First-principles data

formula	system	theory	remark	energy gained by moving F from an interstitial site 8.0 Å into In₀.₅Ga₀.₅As to the bound site, E_F at the gap centre of In₀.₅Ga₀.₅As [eV]	E_bind(F) w.r.t. F_i 8.0 Å into In₀.₅Ga₀.₅As, positive if bound, E_F at CBM(In₀.₅Ga₀.₅As) [eV]
an As dangling bond (backed by two Ga and one In) with added F near the interface of Al2O3 on In0.5Ga0.5As(110)	0.6 Å into the In0.5Ga0.5As from interface 1, the upper (110) face of In0.5Ga0.5As against Al2O3	HSE	one site in one model; the defect moves or rebonds away from this site; the site was built around H, so may be tight; a lower structure may be missing; the passivant doesn't stay bonded at the defect; its depth differs with its charge; not checked against measurements	1.87	1.87